Computed values

In2AlN3 (Cmc21)
functional: an optimally tuned hybrid (PBE-based)
SR exact-exchange weight from optimal tuning: 19.2 %
WF spread Ω for the orbital used to tune the hybrid: 1.97 Å²

ilmenite-type NaBiO₃
functional: an optimally tuned hybrid (PBE-based)
SR exact-exchange weight from optimal tuning: 19.4 %
WF spread Ω for the orbital used to tune the hybrid: 0.93 Å²

CsTl₃F₄ (cesium thallium fluoride) (R3m)
functional: an optimally tuned hybrid (PBE-based)
SR exact-exchange weight from optimal tuning: 35.2 %
WF spread Ω for the orbital used to tune the hybrid: 2.71 Å²

Ra2MgF6 (I4/mmm)
functional: an optimally tuned hybrid (PBE-based)
SR exact-exchange weight from optimal tuning: 41.2 %
WF spread Ω for the orbital used to tune the hybrid: 1.17 Å²

Sr₃V₂O₈ (strontium vanadium oxide) (R-3m)
functional: an optimally tuned hybrid (PBE-based)
SR exact-exchange weight from optimal tuning: 22.5 %
WF spread Ω for the orbital used to tune the hybrid: 1.10 Å²

LiLa₂NbO₆ (lithium lanthanum niobium oxide) (R-3)
functional: an optimally tuned hybrid (PBE-based)
SR exact-exchange weight from optimal tuning: 22.6 %
WF spread Ω for the orbital used to tune the hybrid: 1.49 Å²

PtI₂ (platinum iodide) (R-3)
functional: an optimally tuned hybrid (PBE-based)
SR exact-exchange weight from optimal tuning: 21.7 %
WF spread Ω for the orbital used to tune the hybrid: 1.36 Å²

KLiSb2O6 (P-31m)
functional: an optimally tuned hybrid (PBE-based)
SR exact-exchange weight from optimal tuning: 26.7 %
WF spread Ω for the orbital used to tune the hybrid: 0.88 Å²

Cs2LaLuO4 (C2/m)
functional: an optimally tuned hybrid (PBE-based)
SR exact-exchange weight from optimal tuning: 23.3 %
WF spread Ω for the orbital used to tune the hybrid: 1.64 Å²

Na₂CuAlP₂ (sodium copper aluminum phosphide) (Ibam)
functional: an optimally tuned hybrid (PBE-based)
SR exact-exchange weight from optimal tuning: 22.6 %
WF spread Ω for the orbital used to tune the hybrid: 3.15 Å²

RbAgS (rubidium silver sulfide) (P-6m2)
functional: an optimally tuned hybrid (PBE-based)
SR exact-exchange weight from optimal tuning: 30.2 %
WF spread Ω for the orbital used to tune the hybrid: 2.36 Å²

LaTiTaO₆ (lanthanum titanium tantalum oxide) (C2)
functional: an optimally tuned hybrid (PBE-based)
SR exact-exchange weight from optimal tuning: 23.1 %
WF spread Ω for the orbital used to tune the hybrid: 1.13 Å²

cubic CsSnCl₃
functional: an optimally tuned hybrid (PBE-based)
SR exact-exchange weight from optimal tuning: 41.1 %
WF spread Ω for the orbital used to tune the hybrid: 1.41 Å²

ThOS (P4/nmm)
functional: an optimally tuned hybrid (PBE-based)
SR exact-exchange weight from optimal tuning: 28.8 %
WF spread Ω for the orbital used to tune the hybrid: 2.41 Å²

Sr₂SiS₄ (Ama2)
functional: an optimally tuned hybrid (PBE-based)
SR exact-exchange weight from optimal tuning: 34.7 %
WF spread Ω for the orbital used to tune the hybrid: 2.13 Å²

PbSn₂BrF₅ (Cm)
functional: an optimally tuned hybrid (PBE-based)
SR exact-exchange weight from optimal tuning: 38.1 %
WF spread Ω for the orbital used to tune the hybrid: 1.90 Å²

BiAlO₃ (bismuth aluminum oxide) (Cm)
functional: an optimally tuned hybrid (PBE-based)
SR exact-exchange weight from optimal tuning: 22.4 %
WF spread Ω for the orbital used to tune the hybrid: 1.76 Å²

LuOCl (R-3m)
functional: an optimally tuned hybrid (PBE-based)
SR exact-exchange weight from optimal tuning: 46.2 %
WF spread Ω for the orbital used to tune the hybrid: 1.46 Å²

K₄W₂O₆S₂·3H₂O (C2/c)
functional: an optimally tuned hybrid (PBE-based)
SR exact-exchange weight from optimal tuning: 39.8 %
WF spread Ω for the orbital used to tune the hybrid: 3.86 Å²

Tl2ThF6 (P-62m)
functional: an optimally tuned hybrid (PBE-based)
SR exact-exchange weight from optimal tuning: 61.3 %
WF spread Ω for the orbital used to tune the hybrid: 1.91 Å²

SrH₂ (strontium hydride) (Fm-3m)
functional: an optimally tuned hybrid (PBE-based)
SR exact-exchange weight from optimal tuning: 41.5 %
WF spread Ω for the orbital used to tune the hybrid: 1.70 Å²

layered LiNbO₂
functional: an optimally tuned hybrid (PBE-based)
SR exact-exchange weight from optimal tuning: 15.3 %
WF spread Ω for the orbital used to tune the hybrid: 5.12 Å²

RbPF₆ (P6₃mc)
functional: an optimally tuned hybrid (PBE-based)
SR exact-exchange weight from optimal tuning: 56.2 %
WF spread Ω for the orbital used to tune the hybrid: 3.12 Å²

K-Mg-Bi compound KMgBi (P4/nmm)
functional: an optimally tuned hybrid (PBE-based)
SR exact-exchange weight from optimal tuning: 34.9 %
WF spread Ω for the orbital used to tune the hybrid: 3.85 Å²